- hexagonal PdAg [P6̄m2, hexagonal]: r2SCAN interband ε2 (3 eV) 11, interband ε2 (5 eV) 4.5
- rhombohedral CsRb₃K₄I₈ [R3̄m, rhombohedral]: r²SCAN+rVV10 mean Bader charge (Cs) 0.80 e, mean Bader charge (Rb) 0.82 e, mean Bader charge (K) 0.83 e, mean Bader charge (I) -0.82 e
- orthorhombic MgIr₂B₂ [Fddd, orthorhombic]: r2SCAN elastic constant (C44) 49.3 GPa, elastic constant (C55) 79.6 GPa, elastic constant (C66) 84.4 GPa
- K3CaV2O8 [C2/m]: r2SCAN distance to the next valence band of its spin 0.00 eV
- cubic ScTiCuGa [F4̄3m, cubic]: r2SCAN interband ε2 (3 eV) 12, interband ε2 (5 eV) 8.4
- monoclinic Ba₄Sn₂O [P2₁/m, monoclinic]: r2SCAN nearest neighbours (Ba–O) 2.47 Å, nearest neighbours (Sn–Sn) 3.06 Å
- RbTl2CrCl6 [P21/c]: HSE06 computed band gap 3.29 eV
- Na5LiCl6 [C2/m]: r2SCAN volume 21.2 Å³ per atom
- triclinic C₁₇H₁₃IN₂O₂Pd [P1̄, triclinic]: r²SCAN+rVV10 computed least direct gap 2.16 eV, computed band gap with spin-orbit coupling 2.13 eV
- tetragonal Cu₂AgAu₉ [P4/mmm, tetragonal]: r2SCAN nearest neighbours (Cu–Au) 2.82 Å, nearest neighbours (Au–Au) 2.83 Å, nearest neighbours (Ag–Au) 2.86 Å
- monoclinic K₃AlO₃ [C2/m, monoclinic]: r2SCAN mean electron mass 0.47 electron masses
- rhombohedral CaY₂Ni₉ [R3m, rhombohedral]: r2SCAN bulk modulus 135 GPa
- Zr2Pd2AlBi [I-42d]: r²SCAN shifted to the HSE06 gap refractive index at 589 nm (across c) 5.26, refractive index at 589 nm (along c) 5.64
- triclinic La₂CuRhO₆ [P1̄, triclinic]: r²SCAN+U volume 12.3 Å³ per atom
- monoclinic Mo₂Ni₃Ir₄ [C2/m, monoclinic]: r2SCAN mean Bader charge (Mo) 1.09 e, mean Bader charge (Ni) 0.05 e, mean Bader charge (Ir) -0.58 e
- monoclinic Na₃CoPd₃O₈ [C2/m, monoclinic]: r²SCAN+U volume 11.6 Å³ per atom
- monoclinic CsBaTaS₄ [P2₁/m, monoclinic]: r²SCAN with spin–orbit coupling valence spin splitting 0.00 meV, valence spin splitting coefficient α 0.00 eV Å, conduction spin splitting 0.00 meV, conduction spin splitting coefficient α 0.00 eV Å
- LaYCu10 [Pmmm]: r2SCAN mean Bader basin volume (La) 20.9 Å³, mean Bader basin volume (Y) 15.2 Å³, mean Bader basin volume (Cu) 14.4 Å³
- hexagonal Rh₂BiSb [P6̄m2, hexagonal]: r2SCAN unscreened plasma energy of free electrons 6.24 eV, least unscreened plasma energy over polarisations 5.33 eV, lowest plasmon 17.10 eV, plasmonic quality −ε1/ε2 at 633 nm 0.56, sunlight absorbed by an opaque piece 38 %, daylight through a 10 nm film 36 %
- orthorhombic CuSnVS₄ [Imma, orthorhombic]: r2SCAN states at the Fermi level 0.19 per eV per atom
- orthorhombic ZrNb₂As [Cmcm, orthorhombic]: r2SCAN shear modulus 85.3 GPa, Young's modulus 218 GPa, Poisson ratio 0.28, density 7.84 g/cm³, hydrostatic bulk modulus 162 GPa, universal anisotropy index 0.06
- rhombohedral SrCaAu₄Sn₂ [R3̄m, rhombohedral]: r2SCAN interband ε2 (3 eV) 7.2, interband ε2 (5 eV) 6.1
- CaMg3Rh2 [P6/mmm]: r2SCAN width of hyperbolic range 0.00 eV, mean interband ε2 from 800 to 2500 nm 29
- cubic AlCr₄Se₈ [F4̄3m, cubic]: HSE06 computed gap of one spin 1.73 eV